[PET-OMAD-S (machine-learned potential)] rhombohedral Pb₄CdSTe₄ (R3̄m, no. 166): average volume per atom = 30.4 Å^3/atom
[r2SCAN] Cd2HfO4 (C2/m), +2.25% biaxial strain in the (001) plane: average volume per atom = 14.0 Å^3/atom
[r2SCAN] tetragonal Sr₂CuZnO₄ (P4/mmm, no. 123), -1% biaxial strain in the (001) plane: average volume per atom = 15.6 Å^3/atom
[PBEsol] La2AlGa (Pm): average volume per atom = 27.2 Å^3/atom
[r²SCAN+D3(BJ)] 1T-hafnium(IV) selenide: average volume per atom = 25.1 Å^3/atom
[PBEsol] rhombohedral Sc₄Au₃ (R3̄m, no. 166): average volume per atom = 20.7 Å^3/atom
[r2SCAN] tetragonal NiZnSi (P4₂/mmc, no. 131): average volume per atom = 13.8 Å^3/atom
[r²SCAN+D3(BJ)] AlSH (P1) (remark: doubtful): average volume per atom = 19.0 Å^3/atom
[MACE-MPA-0 (machine-learned potential)] trigonal Al₂TaC₃ (P3̄m1, no. 164), +1% biaxial strain in the (10-10) plane: average volume per atom = 10.6 Å^3/atom
[PBEsol] monoclinic Sr₂YSbO₆ (C2/m, no. 12): average volume per atom = 14.0 Å^3/atom
[r2SCAN] InGaPAs (Pmm2): average volume per atom = 24.2 Å^3/atom
[rVV10] berndtite (stannic sulfide) (P3̄m1, no. 164), +0.8% biaxial strain in the (10-10) plane: average volume per atom = 23.9 Å^3/atom